DFT results

O vacancy with added H near the amorphous Al2O3/amorphous SiO2 interface, a-SiO2 side of interface 1, d = 0.5 Å by HSE06 (remark: one site in one model; includes a wider rearrangement of the stack; the passivant doesn't stay bonded at the defect; an unsure charge correction; its depth differs with its charge; not checked against measurements) -> Eb(H) referenced to H interstitial 4.3 Å inside a-SiO2, bound > 0, EF = EV of a-Al2O3 0.19 eV